DFT-r2SCAN gives rhombohedral Fe17Y2N3 a crystal density of 7.08 g/cc, a ΔE vs. competing phases of 116 meV atom⁻¹, a cohesive energy of 4.90 eV per atom and a density of states at the Fermi energy of 0.41 per eV per atom.